DFT results

monoclinic HfTi$_{2}$Te$_{3}$H$_{6}$ [Cm, No. 8]
functional: PET-MAD-S 1.6 (machine-learned potential)
shear modulus (Hill average): 34.27 GPa
Young's modulus (Hill average): 88.41 GPa
highest zone-centre vibration of the computed cell: 1334 cm⁻¹
energy of mixing from HfTeH2 and TiTeH2 in the R3m structure: 2.525 meV/atom
Poisson's ratio (Hill average): 0.290
longitudinal speed of sound in a polycrystal: 4.061 km/s

trigonal GaB$_{2}$Sb$_{3}$ [P3m1, No. 156]
functional: PET-OMAD-S (machine-learned potential)
shear modulus (Hill average): 39.41 GPa
Young's modulus (Hill average): 101.1 GPa
elastic constant C11: 131.1 GPa
elastic constant C12: 43.68 GPa
elastic constant C13: 46.26 GPa
elastic constant C33: 167.2 GPa

tetragonal ordered Mo$_{0.5}$W$_{1.5}$Nb [P4/mmm, No. 123]
functional: r²SCAN
density of states within about 0.2 eV of the Fermi level: 0.403 states/eV per atom

TiZnAl [Immm]
functional: PET-OMAD-S (machine-learned potential)
remark: without LO-TO splitting
highest zone-center phonon frequency: 401 cm-1

orthorhombic InAl$_{2}$P$_{2}$As [Imm2, No. 44]
functional: CAM-B3LYP
calculated band gap: 4.71 eV

trigonal InAu$_{2}$ZnAl [P3m1, No. 156]
functional: HSE
calculated band gap: 0.00 eV

NaAlSe2 [C2]
functional: MACE-MPA-0 (machine-learned potential)
formation energy: -1.02 eV/atom

tetragonal W$_{2}$Mo [P4/mmm, No. 123]
functional: GGA-PBEsol
phonon-limited resistivity at 300 K: 5.8 μΩ cm

trigonal TiSnTaSe$_{6}$ [P3m1, No. 156], biaxially strained by +2% in the (10-10) plane
functional: r2SCAN+D3(BJ)
lowest optical phonon at the zone centre (negative if imaginary): 15.64 cm⁻¹

triclinic HfNb$_{3}$PdIn [P1, No. 1]
functional: r²SCAN
lattice constant a: 5.658 Å
lattice constant b: 5.662 Å
lattice constant c: 7.263 Å
density: 10.22 g/cm³
mean distance to the nearest neighbour: 2.815 Å

hexagonal AgPdGa [P-6m2, No. 187]
functional: GGA-PBEsol
density: 10.17 g/cm³
mean distance to the nearest neighbour: 2.613 Å
lattice constant a: 4.300 Å
lattice constant c: 2.896 Å
mean distance from the Ag site to its 14 nearest neighbours: 2.877 Å

rhombohedral SrCaNBr [R3m, No. 160]
functional: r²SCAN
volume: 22.5 Å³/atom

orthorhombic AlInGaAsP$_{2}$ [C222$_{1}$, No. 20]
functional: SOGGA
mean electron effective mass: 0.12 m_e

tetragonal TaZn$_{2}$Al [P4/mmm, No. 123]
functional: r2SCAN+SOC
remark: doubtful
mean Fermi velocity: 7.399 10⁵ m/s

rhombohedral ordered Sn$_{0.25}$Si$_{0.75}$ [R-3m, No. 166], using the GeSi$_{3}$ cell parameters
functional: GGA-PBEsol
lowest optical phonon at the zone centre (negative if imaginary): 35.32 cm⁻¹

B2Al4N3As3 [P3m1]
functional: PET-MAD-S 1.6 (machine-learned potential)
formation energy: -0.34 eV/atom

cubic CaLaPdAg [F-43m, No. 216]
functional: GGA-PBEsol
density of states within about 0.2 eV of the Fermi level: 0.645 states/eV per atom
mean Fermi velocity: 5.232 10⁵ m/s
shear modulus (Hill average): 21.70 GPa
Young's modulus (Hill average): 58.37 GPa
elastic constant C11: 90.49 GPa
elastic constant C12: 48.71 GPa

orthorhombic BeCd$_{3}$Te$_{4}$ [Amm2, No. 38]
functional: HSE
calculated smallest direct gap: 1.843 eV

rhombohedral CsBa$_{2}$TlI$_{6}$ [R3, No. 146]
functional: PET-MAD-S 1.6 (machine-learned potential)
elastic constant C44: 2.62 GPa
Poisson's ratio (Hill average): 0.400
longitudinal speed of sound in a polycrystal: 1.903 km/s
transverse speed of sound in a polycrystal: 0.776 km/s
elastic Debye temperature: 68.84 K

cubic Nb$_{3}$AlC [Pm-3m, No. 221]
functional: HSE
volume: 15.6 Å³/atom

rhombohedral TlKF$_{2}$ [R-3m, No. 166]
functional: PBEsol+D3(BJ)
lowest optical phonon at the zone centre (negative if imaginary): 60.13 cm⁻¹

La3ZnGa2 [P4/mmm]
functional: LDA
formation energy: -0.46 eV/atom

trigonal Na$_{3}$ClF$_{2}$ [P-3m1, No. 164]
functional: SOGGA11
hole mass (harmonic mean over directions): 1.907 m_e
shear modulus (Hill average): 15.59 GPa
Young's modulus (Hill average): 39.30 GPa
elastic constant C11: 47.86 GPa
elastic constant C12: 18.12 GPa

tetragonal RbKO [P4$_{2}$/mmc, No. 131]
functional: B3LYP
calculated band gap: 3.09 eV

cubic Ba$_{2}$AuAs [Fm-3m, No. 225]
functional: HSE
volume: 31.9 Å³/atom

tetragonal Y$_{3}$OsZn$_{2}$ [P4/mmm, No. 123]
functional: GGA-PBEsol
remark: without LO-TO splitting
highest zone-center phonon frequency: 205 cm-1

orthorhombic Ba$_{2}$Pd$_{2}$SiGe$_{5}$ [Amm2, No. 38]
functional: GGA-PBEsol
lowest optical phonon at the zone centre (negative if imaginary): 83.25 cm⁻¹

rhombohedral CaAl$_{2}$S$_{4}$ [R-3m, No. 166]
functional: MACE-MPA-0+D3(BJ) (machine-learned potential)
elastic constant C44: 16.10 GPa
Poisson's ratio (Hill average): 0.272

zinc-blende CdSe [F-43m, No. 216], biaxially strained by -2% in the (110) plane
functional: r²SCAN
energy relative to the unstrained cell: 5.423 meV/atom
mean in-plane stress, positive in tension: -1.490 GPa

trigonal Zr$_{2}$O [P-3m1, No. 164]
functional: r²SCAN
lowest optical phonon at the zone centre (negative if imaginary): 117.1 cm⁻¹

BaMgAu [P4/nmm]
functional: LDA
density of states within about 0.2 eV of the Fermi level: 0.709 states/eV per atom

sodalite-type Ca$_{4}$Al$_{6}$O$_{13}$
functional: HSE
remark: without LO-TO splitting
highest zone-center phonon frequency: 869 cm-1